Computed values

compound & symmetry & system & method & remark & log₁₀ K$_{eq}$ for the pairing reaction X + Y ⇌ XY at 100 °C (dilute limit, concentrations normalized per host atom) & log₁₀ K$_{eq}$ for the pairing reaction X + Y ⇌ XY at 400 °C (dilute limit, concentrations normalized per host atom) \\
\hline
cubic Cu & Fm-3m & Si_Cu–Ti_Cu defect pair, 108-site supercell & PBEsol on rescaled r²SCAN geometries & not checked against measurements; only an order of magnitude, with no vibrational entropy & 2.0 & 1.8 \\
cubic Mo & Im-3m & N–N interstitial–interstitial complex, 108-site supercell & r²SCAN & not checked against measurements; the interaction reaches far, so further shells and periodic images may matter; only an order of magnitude, with no vibrational entropy & 5.0 & 3.1 \\